{"compound": "TaNb2CN2", "space_group": "C2/m", "method": "PBE", "d_min(C–first shell) [Å]": 2.188, "maximum first-shell bond length around carbon [Å]": 2.205}
{"compound": "CSi7", "space_group": "Cm", "method": "PBEsol", "d_min(C–first shell) [Å]": 1.910, "maximum first-shell bond length around carbon [Å]": 2.082}
{"compound": "Ti4AlSiC2", "space_group": "Pm", "method": "PBEsol", "d_min(C–first shell) [Å]": 2.042, "maximum first-shell bond length around carbon [Å]": 2.090}
{"compound": "ZrTa2Mo3C6", "space_group": "P2/m", "method": "PBEsol", "d_min(C–first shell) [Å]": 2.157, "maximum first-shell bond length around carbon [Å]": 2.278}
{"compound": "Hf4Zr4C3N5", "space_group": "Cm", "method": "PBEsol", "d_min(C–first shell) [Å]": 2.253, "maximum first-shell bond length around carbon [Å]": 2.311}
{"compound": "VW2CN2", "space_group": "Cm", "method": "PBEsol", "d_min(C–first shell) [Å]": 2.128, "maximum first-shell bond length around carbon [Å]": 2.165}
{"compound": "Ti2NbTa2C5", "space_group": "C2/m", "method": "PBE", "d_min(C–first shell) [Å]": 2.166, "maximum first-shell bond length around carbon [Å]": 2.272}
{"compound": "SnSi5C6", "space_group": "Cm", "method": "PBE", "d_min(C–first shell) [Å]": 1.870, "maximum first-shell bond length around carbon [Å]": 2.142}